DFT results

Within r2SCAN+rVV10, CsInBr2 (space group Cmcm) is found to have a calculated density of 4.67 g/cm3 and a cohesive energy of 2.96 eV/atom.
Within r2SCAN meta-GGA, Li2ZnWO5 (space group P4/nmm) is found to have a calculated density of 5.53 g/cm3, a decomposition energy ΔE$_d$ (compound minus competing phases) of 60 meV atom⁻¹ and a cohesive energy of 5.17 eV/atom.
Measurements on Tl3AsSe3 (R3m) find a density of 7.83 g/cm³. Within r2SCAN meta-GGA, rhombohedral Tl$_3$AsSe$_3$ (space group R3m, No. 160) is found to have a calculated density of 7.28 g/cm3, a decomposition energy ΔE$_d$ (compound minus competing phases) of 7 meV atom⁻¹ and a cohesive energy of 2.77 eV/atom.
Within r2SCAN+U, cubic FeLi$_6$Cl$_8$ (space group Fm$\bar{3}$m, No. 225) is found to have a calculated density of 2.35 g/cm3 and a decomposition energy ΔE$_d$ (compound minus competing phases) of 2 meV atom⁻¹.